Simulation summary

RbKCl2 (R-3m), (11-20) surface, 4.5 Å film / PBEsol / surface energy: 0.22 J/m2
ZrTi5N6 (C2/m) / r2SCAN+rVV10 / density of states within about 0.4 eV of the Fermi level: 0.394 states/eV per atom